Q: What does PBEsol give for Ti2Pt2Cu2InAl (No. 115)?
A: The second-order elastic constant C33 is 188.6 GPa, the second-order elastic constant C44 is 91.24 GPa, the isotropic Poisson ratio (VRH) is 0.384, the longitudinal sound velocity vl (polycrystalline) is 4.639 km/s, the polycrystalline transverse sound velocity is 2.011 km/s and the elastic Debye temperature θD is 275.3 K.

Q: What does LDA give for B2NP (P-4m2) (+2.4% biaxial strain in the (110) plane, other dimensions held)?
A: The energy relative to the unstrained structure is 17.85 meV/atom and the mean biaxial stress (tension positive) is 13.63 GPa.

Task: estimate the AM05 result for CsKNb2O6 (No. 160).
Answer: mean high-frequency relative permittivity 5.013, directionally averaged long-wavelength refractive index 2.239 and Δn (ne − no) -0.179

Task: estimate the PBEsol result for Sn6SiO8 (No. 216) (at a pressure of 5 GPa).
Answer: lowest ω_opt(Γ) (< 0 if imaginary) -69.33 cm^-1

Task: estimate the SevenNet-l3i5 (machine-learned potential) result for Cs2KRbAu2P2 (No. 6).
Answer: Voigt–Reuss–Hill shear modulus 4.31 GPa, Young's modulus E in the Hill approximation 11.76 GPa, highest Γ-point phonon frequency of the simulation cell 291.0 cm^-1, E_mix (ref. Cs3RbAu2P2 and K3RbAu2P2, both Pm) 12.56 meV/atom, isotropic Poisson ratio (VRH) 0.365 and longitudinal sound velocity vl (polycrystalline) 1.982 km/s

Task: estimate the PBEsol result for CrFe2Si (No. 139).
Answer: V/N 11 Å³/atom

Q: What does PBEsol give for LaAu3Cu2 (No. 191)?
A: The N(E) within ~0.2 eV of EF is 0.671 states/eV per atom, the Voigt–Reuss–Hill shear modulus is 37.17 GPa, the Young's modulus E in the Hill approximation is 101.7 GPa, the second-order elastic constant C11 is 170.6 GPa, the second-order elastic constant C12 is 102.0 GPa and the second-order elastic constant C13 is 106.0 GPa.

Task: estimate the TASK result for Ga4Al2Sb3As3 (P-4m2).
Answer: average electron effective mass 0.09 mₑ

Task: estimate the r2SCAN+rVV10 result for Mg3Zn3Se4Te2 (P3m1).
Answer: V/N 26 Å³/atom

Q: What does r2SCAN+SOC give for Cu2ZnGa2Se5 (No. 8) (remark: doubtful: the gap is so narrow that the bands may be inverted)?
A: The directionally averaged hole effective mass (harmonic mean) is 0.182 mₑ.

Task: estimate the PBEsol result for Sc2TiS4 (Cmmm).
Answer: room-temperature resistivity 48 micro-ohm cm

Task: estimate the MACE-MPA-0 (machine-learned potential) result for La2YScO6 (No. 1).
Answer: V/N 16 Å³/atom

Q: What does EAM (force field) give for MgZrCu (No. 129) (remark: doubtful: it relaxed to a cell whose proportions differ from the given one's by over 8%)?
A: The bulk elastic modulus is 62 GPa.

Q: What does mBEEF give for half-Heusler TiPtGe (No. 216) ((110) in-plane biaxial strain of -3%)?
A: The V/N is 17 Å³/atom.

Task: estimate the LDA result for Ag2SiSe3 (No. 14) (remark: doubtful: it includes the strain energy of another functional's geometry).
Answer: E_form -0.2 eV atom⁻¹

Task: estimate the r²SCAN result for Be2HgZnS4 (No. 160).
Answer: average electron effective mass 0.29 mₑ